DFT results

Calculations on Sr2RuPt3Ge4 (P-4m2) with r²SCAN yield a width of the hyperbolic frequency range of 0.00 eV and an absorptive part ε_2 of the interband dielectric function averaged from 800 to 2500 nm of 36.

With r²SCAN, we obtain for In3Al5O12 (Ia-3d) an In 5s PDOS per atom integrated over occupied states of 0.5, a band center ε_5s − E_VBM of occupied In states of -4.74 eV, an In 5p PDOS per atom integrated over occupied states of 0.7, a band center ε_5p − E_VBM of occupied In states of -3.01 eV, an Al 3p PDOS per atom integrated over occupied states of 0.7 and a band center ε_3p − E_VBM of occupied Al states of -3.38 eV.

With r2SCAN+rVV10 shifted to the HSE06 gap, we obtain for NpF5 (neptunium pentafluoride) (I4/m) a direct absorption onset at α = 1 μm⁻¹ of 4.93 eV, a calculated absorption onset energy minus bandgap of 1.18 eV, a direct absorption onset at α = 10 μm⁻¹ of 5.62 eV, a 589 nm absorption coefficient due to k-conserving transitions of 0.00 per μm and an ideal solar cell efficiency for a 0.5 μm thick absorber with direct absorption only of 0.1 %.

With r²SCAN, we obtain for YbRh2SiP (I4mm) a Fermi-level density of states of 0.60 per eV per atom.

With r²SCAN, we obtain for V3Rh (Immm) a total magnetic moment per atom of 0.00 μB/atom.

With r²SCAN, we obtain for Hf4In5Ga2 (P2/m) a colour parameter L* of 78, a CIELAB a* of 0.00, a b* value of 0.00 and a chroma in the CIE L*a*b* colour space of 0.00.

With r²SCAN, we obtain for Ba2SrReO6 (R-3) a m_e* (DOS) of 4.1 m₀, an effective conduction band density of states (300 K) of 2.1e+20 cm^-3, an energy distance to the next-lowest conduction band with the same spin orientation of 0.00 eV, an energy separation to the opposite-spin conduction band minimum of 0.11 eV, an effective mass of a hole (m*_h) of 2.8 m₀ and a valence band DOS mass of 8.0 m₀.

Calculations on SrCaCdBr6 (P-31c) with HSE yield a calculated energy gap of 4.69 eV.

With r²SCAN, we obtain for KCrOsO6 (P312) a magnitude of the Cr spin magnetic moment with spin-orbit coupling of 1.97 μB.

With r2SCAN+rVV10 shifted to the HSE06 gap, we obtain for BaSrTe2 (P4/mmm) a calculated absorption onset energy minus bandgap of 0.38 eV, a direct absorption onset at α = 10 μm⁻¹ of 3.06 eV, a 589 nm absorption coefficient due to k-conserving transitions of 0.00 per μm and an ideal solar cell efficiency for a 0.5 μm thick absorber with direct absorption only of 8.5 %.

Calculations on Zr7In3N2 (Cmmm) with r²SCAN yield a ⟨V_Bader⟩(Zr) of 17.1 Å³, a ⟨V_Bader⟩(In) of 28.3 Å³ and a ⟨V_Bader⟩(N) of 12.2 Å³.

Calculations on Sr(OH)Br (strontium hydroxide bromide) (C2/m) with r2SCAN + spin-orbit coupling yield a spin splitting of the valence band of 0.00 meV, a spin-splitting parameter α of the valence band of 0.00 eV Å, an energy separation of the spin-split conduction bands of 0.00 meV and a conduction-band spin-splitting constant α of 0.00 eV Å.

With r²SCAN, we obtain for CoSb2 (cobalt diantimonide) (Pnnm) an elastic stiffness C11 of 197 GPa, an elastic stiffness C12 of 52.9 GPa, an elastic stiffness C13 of 100 GPa, an elastic stiffness C22 of 251 GPa, an elastic stiffness C23 of 40.8 GPa and an elastic stiffness C33 of 143 GPa.

Calculations on tremolite (Ca2Mg5Si8O22(OH)2) with r²SCAN yield a H–O nearest-neighbor distance of 0.96 Å, a Si–O nearest-neighbor distance of 1.59 Å, a Mg–O nearest-neighbor distance of 2.02 Å and a Ca–O nearest-neighbor distance of 2.32 Å.

Calculations on TbPd2Ge (Pnma) with r²SCAN yield an unsigned quadrupole coupling constant (QCC) of Ge of 24.7 MHz and a highest zero-field quadrupole resonance frequency of the Ge nuclei of 3.93 MHz.

Calculations on BaMg2Ag2 (I4/mmm) with r²SCAN yield a width of the hyperbolic frequency range of 0.00 eV and an absorptive part ε_2 of the interband dielectric function averaged from 800 to 2500 nm of 43.

Calculations on C2H6O6Zn (P21/c) with r2SCAN + spin-orbit coupling yield a spin splitting of the valence band of 0.00 meV, a spin-splitting parameter α of the valence band of 0.00 eV Å, an energy separation of the spin-split conduction bands of 0.00 meV and a conduction-band spin-splitting constant α of 0.00 eV Å.

Calculations on Pd5Pt6Sb (Immm) with r²SCAN yield a volume-specific absorption cross-section σ_abs/V of a small sphere in H₂O (400–700 nm) of 15 μm²/μm³ and a volume-specific absorption cross-section σ_abs/V of a small sphere in H₂O (700–1350 nm) of 3.1 μm²/μm³.

With r²SCAN, we obtain for FePt2Cu (R-3m) a formation enthalpy of -0.20 eV/atom.

Calculations on Sr2Au3Zn4Sn (P-4m2) with r²SCAN yield a wavelength at the reflectance minimum of 700 nm and a reflectivity at the dip wavelength of 63 %.

With r2SCAN+U, we obtain for CrSnTaO6 (P-31c) an average volume per atom of 11.2 Å3/atom.

Calculations on Cs2MnSnSe4 (Fddd) with r2SCAN+rVV10 yield a Sn–Se nearest-neighbor distance of 2.53 Å, a Mn–Se nearest-neighbor distance of 2.56 Å and a Cs–Se nearest-neighbor distance of 3.71 Å.

Calculations on Zr4Co3Ni (Pmm2) with r²SCAN yield an orbital-resolved DOS at E_F for Zr 4d (eV⁻¹ per Zr atom) of 0.82, an orbital-resolved DOS at E_F for Co 3d (eV⁻¹ per Co atom) of 0.47 and an orbital-resolved DOS at E_F for Ni 3d (eV⁻¹ per Ni atom) of 0.31.

With r²SCAN, we obtain for Hf3GeN2 (P63/mmc) an optical reflectivity R at 450 nm of 65 %, an optical reflectivity R at 550 nm of 69 %, an optical reflectivity R at 633 nm of 69 % and an optical reflectivity R at 650 nm of 69 %.